{"formula": "an O vacancy with added N near the interface of monoclinic HfO2(001) on amorphous SiO2", "case": "0.8 Å into the monoclinic HfO2 from interface 2", "xc": "TASK", "remark": "one site in one model; the same calculation in HSE06 missed its lab check", "defect level (+1/-1) measured from the valence band edge of monoclinic HfO2 [eV]": 1.84}